First-principles data

Stillinger-Weber (force field) run on ordered ZnTe0.75Se0.25 [P-43m] (remark: without LO-TO splitting) finished: highest zone-center phonon = 302 cm-1
r²SCAN0 run on Sn2GeSe6 [P-31m], (0001) plane strained biaxially by +2.4% finished: calculated smallest direct gap = 2.006 eV
r2SCAN run on Ga2InP3 [P3m1] finished: hole mass (harmonic mean over directions) = 0.234 m_e
revTPSS run on FeCoPt [Imm2] finished: density of states within about 0.2 eV of the Fermi level = 1.041 states/eV per atom, mean Fermi velocity = 2.917 10⁵ m/s, spin polarisation near the Fermi level = -68.20 %, largest spin moment on one atom = 2.778 μB